| Formula | Space group | Functional | Energy below which phonons contribute half of the electrical resistivity at 77 K [meV] |
|---|---|---|---|
| hexagonal Ru₃Ta | P6̄m2 | PBEsol+SOC | 16 |
| tetragonal Au₂Mg₂Ba | I4/mmm | r2SCAN | 7.3 |
| orthorhombic Ga₂Mg₅Ca | Immm | r2SCAN | 13 |
| orthorhombic NiNdSi₂ | Cmcm | r2SCAN | 15 |
| Y2Ir2Cu | Immm | r2SCAN | 9.8 |
| hexagonal CuNiSr₂Sb₂ | P6̄m2 | r2SCAN | 13 |
| monoclinic Ir₄Si₅ | P2₁/m | r2SCAN | 10 |
| tetragonal NiScC₂ | P4/nmm | r2SCAN | 17 |